(100) Ag1 B1 O4 Zn2 surface [I4̄2m], 11.8 Å film by HLE17 → ionization potential 7.86 eV
CrSeI [P21/m], sheet, 2 layers by r2SCAN+rVV10 → ionization potential 5.60 eV
(110) Ag2 Br4 Pb1 surface [C2/m], 4.2 Å film by DFT (r2SCAN) → ionization potential 6.48 eV
(110) La2 Mg1 O4 surface [Cmce], 12.5 Å film by LAK → ionization potential 4.94 eV